First-principles data

Q: What does r2SCAN meta-GGA give for Ti2BC (C2/m)?
A: The density ρ is 4.58 g/cc, the E_hull (compound itself excluded from the hull) is 12 meV per atom, the cohesive energy (E_coh) is 6.76 eV per atom and the N(E_F) is 0.28 per eV per atom.

Task: estimate the r2SCAN meta-GGA result for Hf2ZrN4 (Cmcm).
Answer: density ρ 9.99 g/cc, E_hull (compound itself excluded from the hull) -5 meV per atom and cohesive energy (E_coh) 7.22 eV per atom

Task: estimate the r2SCAN meta-GGA result for TlBe31AsTe31 (P1).
Answer: density ρ 5.11 g/cc, E_hull (compound itself excluded from the hull) 24 meV per atom and cohesive energy (E_coh) 3.45 eV per atom

Q: What does r2SCAN meta-GGA give for V2B5 (C2/m)?
A: The density ρ is 4.85 g/cc, the E_hull (compound itself excluded from the hull) is 39 meV per atom, the cohesive energy (E_coh) is 6.36 eV per atom and the N(E_F) is 0.35 per eV per atom.

Task: estimate the r2SCAN meta-GGA result for K2Si3O7 (Cmc21).
Answer: density ρ 2.33 g/cc, E_hull (compound itself excluded from the hull) 33 meV per atom and cohesive energy (E_coh) 5.75 eV per atom

Q: What does r2SCAN meta-GGA give for Ta3Mo8N18 (Amm2)?
A: The density ρ is 8.35 g/cc, the E_hull (compound itself excluded from the hull) is 63 meV per atom, the cohesive energy (E_coh) is 6.02 eV per atom and the N(E_F) is 0.24 per eV per atom.

Q: What does r2SCAN meta-GGA give for Co2Cr3O12 (P213)?
A: The density ρ is 3.26 g/cc, the E_hull (compound itself excluded from the hull) is 19 meV per atom and the cohesive energy (E_coh) is 4.74 eV per atom.

Task: estimate the r2SCAN+rVV10 result for K2MgTiS4 (Fddd).
Answer: density ρ 2.13 g/cc, E_hull (compound itself excluded from the hull) 71 meV per atom and cohesive energy (E_coh) 4.16 eV per atom